crystal; system; method; remark; 0 K thermochemical limit for the reaction [eV]
fragmentation of an isolated Ru(CO)3(NH3) molecule into Ru(CO)2(NH3)⁻ and CO upon electron attachment; -; ωB97M-V//ωB97X-D3(BJ); not checked against measurements; 1.09
gas-phase dissociative ionization e⁻ + SbMe2(NCO) → SbMe(NCO) + CH3⁺ + 2 e⁻; -; CCSD(T)//ωB97X-D3(BJ); not checked against measurements; 12.33
the gas-phase ion-pair formation e⁻ + InMe2Ph → InMePh⁺ + CH3⁻ + e⁻; -; B2GP-PLYP-D3(BJ)//ωB97X-D3(BJ); not checked against measurements; 8.44
gas-phase dissociative electron attachment e⁻ + ZrMeCl2 → ZrMeCl + Cl⁻; -; r2SCAN-D4//ωB97X-D3(BJ); "not checked against measurements; a ground state's spin is unsure"; 1.80
dissociative ionization of gaseous (SiF3)2O by electron impact to give SiF3O + SiF3⁺ + 2 e⁻; parent molecule: hexafluorodisiloxane; B2GP-PLYP-D3(BJ)//ωB97X-D3(BJ); not checked against measurements; 15.54
gas-phase dissociative electron attachment e⁻ + SnMe3(OCH2CF3) → SnMe3⁻ + OCH2CF3; -; B2GP-PLYP-D3(BJ)//ωB97X-D3(BJ); not checked against measurements; 2.24
dissociative attachment of a free electron to InHBr (gas phase, products InH⁻ and Br); -; CCSD(T)//ωB97X-D3(BJ); not checked against measurements; 1.82
gas-phase dissociative electron attachment e⁻ + GaH3(NMe3) → GaH2(NMe3)⁻ + H; -; B2GP-PLYP-D3(BJ)//ωB97X-D3(BJ); not checked against measurements; 3.11